First-principles data

compound	symmetry	system	method	calculated direct gap E_g,dir [eV]	expt.
trigonal BaGeO₆Os	P312	(11-20) facet, 7.7 Å film	DFT-HSE06	2.248	-
Ba2PdSe	R-3m	-	DFT-r2SCAN	1.097	-
trigonal MgSe₃TeZn₃	P3m1	-	DFT-HSE06	1.515	-
SrAsH	P21/m	(110) surface, 12.6 Å film	DFT-PBEsol	0.608	-
rhombohedral Hg₂Se₄TeZn₃	R3m	(010) facet, 8.4 Å film	DFT-HSE06	1.809	-
orthorhombic FGaS	Pnnm	freestanding sheet, 1 layer	rVV10	3.401	-
wurtzite-stannite Ag₂GeS₄Zn	-	(110) facet, 10.2 Å film	DFT-HSE06	2.568	bulk Ag2GeS4Zn (tetragonal, I-42m): band gap 2.5 eV
Mg2ZnS2Se	Cmc21	(100) surface, 11.9 Å film	DFT-HSE06	3.825	-
WTe2	P-6m2	sheet, 3 layers	HISS+SOC	1.036	-
monoclinic ordered ZrS₁.₇₅Se₀.₂₅	Cm	freestanding sheet, 3 layers	HSE06+D3	1.722	-
tetragonal Cl₂Fr₄O	I4/mmm	(100) facet, 14.5 Å film	DFT-HSE06	1.320	-
orthorhombic Al₂As₂GaP	Imm2	(010) facet, 11.9 Å film	DFT-r2SCAN	1.983	-